First-principles data

1. Hf4Ru3Ir (I4/mmm), (100) surface, 6.8 Å film: HSE06 density of states within about 0.2 eV of the Fermi level 0.460 states/eV per atom